Calculated properties

[r2SCAN+rVV10] initially clean Al(110) after adsorption of 6.7 N atoms per nm², lateral cell area of 0.90 nm² (remark: a rebuilt layer, which a real surface needn't reach; from a provisional projection): average back-bond ICOHP to Al before surface modification (bonds that stay intact, surface Al that receives 1 added N) = -1.75 eV, ⟨ICOHP⟩ of intact Al–Al backbonds, after modification, surface Al with 1 added N = -1.64 eV